Computed values

Within PBEsol on r²SCAN geometries, dissolved Mn in Mo3Al (Pm-3n) (rich limits set by the pure elements or spontaneous vacancies, ignoring other compounds) (remark: the same calculation in r2SCAN missed its lab check; this route is in doubt) is found to have an equilibrium activation energy of diffusion by Mo vacancies, from its most stable site (Mo-rich) of 6.43 eV and an equilibrium activation energy of diffusion by Mo vacancies, from its most stable site (Al-rich) of 6.01 eV.